Within r²SCAN, CrTiGeC (P-3m1, No. 164) is found to have an E_f of -0.5 eV/atom.

Within r²SCAN, InNi2La2 (Cmmm, No. 65) is found to have a mean Bader effective charge Q_B of La of 1.29 e, a mean Bader effective charge Q_B of Ni of -0.88 e and a mean Bader effective charge Q_B of In of -0.81 e.

Al4PdSc5 (P4/mmm, No. 123) was studied in r²SCAN, where its shear modulus G equals 45.0 GPa, its E equals 115 GPa, its Poisson's ratio ν equals 0.28, its mass density equals 3.85 g/cm^3, its B equals 88.1 GPa and its A_U equals 3.0.

Cu15Mn2Y2 (R-3m, No. 166) was studied in r²SCAN, where its largest on-site spin moment (sphere-integrated) equals 3.73 Bohr magnetons.

Within r²SCAN, Al6AuPtLa2 (P4mm, No. 99) is found to have an Au 5d orbital occupancy per atom of 9.5, an E_F-referenced center of mass of the occupied Au 5d partial DOS of -5.66 eV, an Al 3p orbital occupancy per atom of 2.2 and an E_F-referenced center of mass of the occupied Al 3p partial DOS of -3.03 eV.

GaPt5Sc6 (P2/m, No. 10) was studied in r²SCAN, where its mean Bader effective charge Q_B of Sc equals 1.65 e, its mean Bader effective charge Q_B of Pt equals -1.83 e and its mean Bader effective charge Q_B of Ga equals -0.74 e.

SrO2 (Pnma) was studied in r²SCAN, where its B equals 70.4 GPa.

CuTa2(P2O7)3 (P21/c) was studied in r²SCAN+U, where its m(Cu) equals 0.81 Bohr magnetons.

PdY2As2 (P63mc, No. 186) was studied in r²SCAN, where its E_f equals -1.5 eV/atom.

Hg2TeSe (R3m) was studied in r²SCAN+rVV10, where its interband contribution to ε_2 at 3 eV equals 7.1 and its interband contribution to ε_2 at 5 eV equals 8.0.

Within r²SCAN, Cs2TeS3 (P21/c) is found to have an electronic band gap at the r2SCAN level without SOC of 2.75 eV.

Within r²SCAN, RhTbGe (Pnma, No. 62) is found to have a bulk modulus B_0 of 127 GPa.

Within r²SCAN, LaPdSbH (P3m1) is found to have a ρλ figure of merit along the worst transport axis of 38.8 ×10⁻¹⁶ Ω m².

Within r²SCAN, HfCa3Si2O9 (P21/c, No. 14) is found to have a hole effective mass at 23° from the a* axis of 3.0 m₀, a hole mass along an axis tilted 12° from [10−1] of 9.3 m₀ and an effective mass of holes in the b direction of 9.4 m₀.

Y3Sb2As (I4/mmm) was studied in r²SCAN+rVV10, where its N(E_F) equals 0.11 per eV per atom.

Within r²SCAN with spin–orbit coupling, K4AuBr2Cl (P2/m) is found to have a valence-band spin-splitting energy of 0.00 meV, a k-linear spin-splitting coefficient of the valence band of 0.00 eV Å, a conduction-band spin splitting of 0.00 meV and a SOC-induced spin-splitting parameter α (conduction band) of 0.00 eV Å.